Formula & Case & Theory & Remark & Perpendicular strain ε⊥ at the centre of the film, measured from bulk with the same in-plane lattice [%] & avg. out-of-plane polar cation–anion offset (bulk) [angstrom] \\
\hline
short-circuited Fe(001)/KNbO3(001)/Fe(001) capacitor with a tetragonal P4mm film & 17 cation planes thick, ending in KO, bcc Fe strained to fit the film, abrupt single-domain model & r2SCAN+rVV10 & not checked against measurements & -1.2 & 0.14 \\
a shorted capacitor of wurtzite ZnO (0001) between Ni(111) electrodes & 8 cation planes thick, fcc Ni strained to fit the film, abrupt single-domain model & r2SCAN+rVV10 & not checked against measurements & 0.2 & 0.63 \\